When lithium aluminum disulfide (No. 122) is calculated with PBE, the enthalpy of formation is -1.29 eV atom⁻¹.
When Cd1 Mg1 Se1 Te3 Zn2 (No. 6) is calculated with PET-OMAD-S+D3(BJ) (machine-learned potential), the enthalpy of formation is -0.46 eV atom⁻¹.